{"compound": "diamond cubic silicon", "space_group": "Fd3̄m", "system": "W_Si defect, spin magnetic moments of 2 and 1 μB in charge states 0 and -1, respectively", "method": "DD-r2SCAN", "remark": "such barriers missed their lab check, and real ones can be far lower", "classical capture barrier from the configuration-coordinate curves (electron capture at charge 0) [eV]": 0.00, "Marcus capture barrier (electron capture at charge 0) [eV]": 0.00}
{"compound": "the reaction CH3C(CH2)CH2* + O* → CH3C(CH)CH2* + OH* on Mo(321)", "method": "RPBE//rev-vdW-DF2", "remark": "not checked against measurements", "reaction energy (each species adsorbed separately) [eV]": 0.45}